Computed values

compound  symmetry  experiment  functional  result
Ac2ZnO4  I4/mmm  -  r²SCAN  density 9.30 g/cm³; energy above competing phases 22 meV/atom; cohesive energy 5.86 eV/atom
AgCs2NbTe4  No. 70  -  r2SCAN+rVV10  density 5.06 g/cm³; energy above competing phases -17 meV/atom; cohesive energy 3.51 eV/atom
InTe  No. 166  InTe (tetragonal, I4/mcm): density = 6.29 g/cm³  r²SCAN  density 5.35 g/cm³; energy above competing phases -50 meV/atom; cohesive energy 2.81 eV/atom
half-Heusler DyNiSb  -  -  r²SCAN  density 9.07 g/cm³; energy above competing phases -93 meV/atom
KRhSSe  No. 156  -  GGA-PBE  density 4.74 g/cm³; energy above competing phases -16 meV/atom; cohesive energy 3.80 eV/atom
Na2WS4  I-42m  -  r2SCAN+rVV10  density 3.33 g/cm³; cohesive energy 4.21 eV/atom
GaReRuTi  No. 216  -  r²SCAN  density 11.75 g/cm³; energy above competing phases 222 meV/atom; cohesive energy 5.65 eV/atom; states at Fermi level 1.18 per eV per atom
F3O3Rb3W  No. 146  -  r²SCAN  density 4.76 g/cm³; energy above competing phases -39 meV/atom; cohesive energy 4.88 eV/atom
AlC2Mo2Ti MAX phase  -  -  r²SCAN  density 6.67 g/cm³; energy above competing phases 5 meV/atom; cohesive energy 6.31 eV/atom; states at Fermi level 0.48 per eV per atom
P2S6Zn2  No. 12  density = 3.24 g/cm³ (monoclinic, calculated from X-ray cell)  r2SCAN+D4  density 3.22 g/cm³; energy above competing phases 0 meV/atom
alpha-CdCrO4  -  density = 4.5 g/cm³ (orthorhombic, 298 K)  r2SCAN+rVV10  density 4.52 g/cm³; energy above competing phases -96 meV/atom; cohesive energy 4.48 eV/atom
AlInRh2  No. 225  -  r²SCAN  density 9.67 g/cm³; cohesive energy 4.97 eV/atom; states at Fermi level 0.398 per eV per atom
Cu2Ge2Yb  No. 139  -  r²SCAN  density 8.83 g/cm³; energy above competing phases -70 meV/atom; cohesive energy 3.99 eV/atom; states at Fermi level 0.48 per eV per atom
LiNiZn  No. 44  -  GGA-PBEsol  density 6.17 g/cm³; states at Fermi level 0.37 per eV per atom
AgInPb2S4  No. 12  -  r²SCAN  density 6.78 g/cm³; energy above competing phases 49 meV/atom; cohesive energy 3.41 eV/atom
F7Hg3O3TcTi  No. 7  -  r²SCAN  density 6.02 g/cm³; energy above competing phases 33 meV/atom; cohesive energy 3.94 eV/atom